DFT results

Q: What does HSE06 give for the aluminum-nitrogen pair (Al<sub>Ga</sub>–N<sub>i</sub>) in GaN (gallium nitride) (charge 0, spin 1/2, about C1 symmetry, nucleus: Ga with 4 N at 1.91 to 1.95 Å, 5.38 Å from the atom with the most spin)?
A: The ⁶⁹Ga quadrupole coupling constant is 6.41 MHz, the electric field gradient asymmetry parameter is 0.05, the local spin population from Voronoi analysis is 0.002 electrons, the p-orbital spin population in the atom's PAW sphere is 0.001 electrons and the d-projected spin magnetization within the atom's PAW sphere is 0.001 electrons.